Calculated properties

At the PBE level, Mg2CdZnO4 (P4/mmm) (-1.5% biaxial strain in the (100) plane) shows a strain energy of 3.908 meV per atom and a direction-averaged in-plane stress σip (positive for tension) of -3.828 GPa. At the PBE level, the zirconium chromium nitride ZrCrN₂ (P4/mmm) (+1.5% (001) biaxial strain) shows an electronic density of states near the Fermi level (within about 0.2 eV) of 0.392 states/eV per atom, a ⟨vF⟩ of 5.235 10⁵ m/s, a spin polarization around the Fermi energy of 32.39 %, a highest spin magnetic moment among all atomic sites of 2.858 μ_B, a strain energy of 7.332 meV per atom and a direction-averaged in-plane stress σip (positive for tension) of 6.927 GPa.